Simulation summary

Compound & System & Functional & Remark & Oxygen K-edge absorption threshold shift ΔE relative to the same atom in the absence of the defect [eV] & E$_{centroid}$(with defect) − E$_{centroid}$(without defect) for the same atom's O K-edge absorption [eV] \\
\hline
amorphous Ga-Zn oxide (Ga:Zn = 1:2) & O atom (neighbours Ga at 1.82 Å (which has 4 O), Ga at 1.89 Å (4 O), Ga at 1.91 Å (4 O); 2.5 Å from the defect) at an O vacancy (charge +2; the missing O was bonded to 2 Ga and 2 Zn; nearest metals Zn at 2.1 Å, Ga at 2.2 Å, Ga at 2.5 Å, Zn at 2.6 Å and Zn at 3.1 Å) & r2SCAN with half a core hole & such values missed their lab check; a learned potential made the glass; includes a lasting rearrangement of the glass & 0.22 & -0.06 \\
a-InGaZnO (In:Ga:Zn = 2:1:2) & O atom (neighbours Ga at 1.86 Å (which has 4 O), Zn at 2.00 Å (4 O), In at 2.19 Å (5 O), In at 2.57 Å (4 O); 2.23 Å from the defect) at an O vacancy (charge 0; the missing O was bonded to 2 In and 1 Ga; nearest metals In at 1.5 Å, In at 2.0 Å, Ga at 2.1 Å, Ga at 3.2 Å and Zn at 3.4 Å) & r2SCAN with a full core hole & such values missed their lab check; a learned potential made the glass & 0.12 & -0.21 \\